- dimerized Si(100) (2×1) with a single H chemisorbed on every dimer atom, one impact of a neutral 25 eV He atom, incident along the normal, on a line that passes 1.92 Å from Si 1.2 Å below the top and 0.14 Å from Si 2.5 Å below the top, slab at 0 K, at the moment of the greatest force on the projectile: r2SCAN+rVV10 on r2SCAN geometries (remark: not checked against measurements; the pseudopotentials make the closest collision's repulsion too low; one trajectory, not a mean) potential energy referenced to the undisturbed surface and a distant projectile 21.84 eV
- Pt(111) without adsorbates, one impact of a neutral 6.8 eV Xe atom, at peak projectile force in an impact at 45° to the surface normal on a slab at 0 K, incoming line at perpendicular distances of 1.69 and 0.41 Å from two uppermost Pt atoms: PBEsol on r2SCAN geometries (remark: not checked against measurements; one trajectory, not a mean) potential energy referenced to the undisturbed surface and a distant projectile 1.69 eV
- (0001) graphite surface, one impact of a neutral 14 eV Ar atom, at peak projectile force in an impact at 45° to the surface normal on a slab at 0 K, incoming line at perpendicular distances of 1.47 and 0.92 Å from two uppermost C atoms: PBEsol on r2SCAN geometries (remark: not checked against measurements; one trajectory, not a mean) potential energy referenced to the undisturbed surface and a distant projectile 4.31 eV
- monoclinic HfO2(-111) after fluorination to a coverage of 18.3 F/nm², one impact of a neutral 15 eV Ar atom, incident along the normal, aimed at a point 0.1 Å from the middle of the widest gap between the top atoms, on a line that passes 1.73 Å from F 1.0 Å above the top and 1.85 Å from F 0.3 Å above the top, slab at 0 K, at the moment of the greatest force on the projectile: r2SCAN+rVV10 on r2SCAN geometries (remark: not checked against measurements; one trajectory, not a mean) potential energy referenced to the undisturbed surface and a distant projectile 10.55 eV
- W(100) without adsorbates, one impact of a neutral 15 eV He atom, incident along the normal, on a line that passes 0.70 Å from W at the top and 1.64 Å from W 1.5 Å below the top, slab at 0 K, at the moment of the greatest force on the projectile: RPBE on r2SCAN geometries (remark: not checked against measurements; one trajectory, not a mean) potential energy referenced to the undisturbed surface and a distant projectile 10.33 eV
- single-layer MoS2 nanosheet, one impact of a neutral 15 eV Ar atom, incident along the normal, aimed at a point 0.1 Å from the highest atom, which is S, on a line that passes 0.10 Å from S at the top and 1.73 Å from Mo 1.6 Å below the top, slab at 0 K, at the moment of the greatest force on the projectile: DFT (r2SCAN) (remark: not checked against measurements; one trajectory, not a mean) potential energy referenced to the undisturbed surface and a distant projectile 7.57 eV
- Cu(111) without adsorbates, one impact of a neutral 35 eV Ar atom, impact along the surface normal, target point offset 0.1 Å from the highest Cu, initial lateral distances 0.10 Å to top Cu and 1.36 Å to subsurface Cu (2.1 Å deep), substrate temperature 0 K, at the time of maximum force on the incident particle: RPBE on r2SCAN geometries (remark: not checked against measurements; one trajectory, not a mean) potential energy referenced to the undisturbed surface and a distant projectile 23.71 eV
- rearranged form of amorphous SiO2 with F, one impact of a neutral 50 eV Ar atom, incident along the normal, aimed at a point 0.1 Å from the middle of the widest gap between the top atoms, on a line that passes 1.84 Å from F 0.5 Å below the top and 1.56 Å from O 1.2 Å below the top, slab at 0 K, at the moment of the greatest force on the projectile: RPBE on r2SCAN geometries (remark: not checked against measurements; one trajectory, not a mean; a learned potential made the glass) potential energy referenced to the undisturbed surface and a distant projectile 21.00 eV
- structurally rearranged amorphous Si3N4 surface bearing NH2 and NH groups, one impact of a neutral 25 eV Ar atom, incident along the normal, on a line that passes 1.12 Å from N 4.2 Å below the top and 0.41 Å from Si 5.2 Å below the top, slab at 0 K, at the moment of the greatest force on the projectile: RPBE on r2SCAN geometries (remark: not checked against measurements; one trajectory, not a mean; a learned potential made the glass) potential energy referenced to the undisturbed surface and a distant projectile 9.05 eV